Calculated properties

Within r²SCAN, yttrium oxide [C2/m, monoclinic] is found to have a maximum phonon frequency at Γ (simulation cell) of 603.0 1/cm.

Within optB88-vdW+U, Sr6AlFeO2 [Fm-3m, cubic] (-1% strain applied along the [111] axis) is found to have a magnetization M of 0.19 μ_B/atom.